First-principles data

ruthenium (Ru) in P6_3/mmc, Cr substituting for Ru at the (10-12) coherent twin boundary; r²SCAN; magnetic moment of Cr (on the tighter site in the fault plane): 0.96 μB; magnetic moment of Cr (far from the fault): 1.90 μB